Calculated properties

formula; case; method; result
[Ti(H2PO4)(H2O)5]²⁺ in aqueous solution; "octahedral, doublet, ligand bound by 1 phosphoryl O, protonated at phosphoryl O ×2; ligand, in any protonation state: phosphate"; ωB97M-V/SMD//B3LYP-D4 with no outer waters; "intrinsic atomic orbital charge on Ti 1.48 e; intrinsic atomic orbital charge on the H2PO4 ligand -0.53 e; mean intrinsic atomic orbital charge per water ligand 0.21 e; intrinsic atomic orbital charge on the most positive H 0.452 e; spin population on Ti 0.99"
[Ti(NO3)(H2O)5]²⁺ in aqueous solution; "pentagonal bipyramidal, doublet, ligand bound by 2 O; ligand, in any protonation state: nitrate"; ωB97M-V/SMD//B3LYP-D4 with no outer waters; "intrinsic atomic orbital charge on Ti 1.47 e; intrinsic atomic orbital charge on the NO3 ligand -0.57 e; mean intrinsic atomic orbital charge per water ligand 0.22 e; intrinsic atomic orbital charge on the most positive H 0.450 e; spin population on Ti 0.99"